r²SCAN+rVV10 run on O dangling bond (backed by two Hf) with Cl in place of the O near the interface of amorphous HfO2 on monolayer WSe2, 1.5 Å into the amorphous HfO2 from interface 1 (remark: one site in one model; shallow levels aren't counted) finished: energetically favored charge state across the whole bandgap of monolayer (ML) WSe₂ = 0.00 e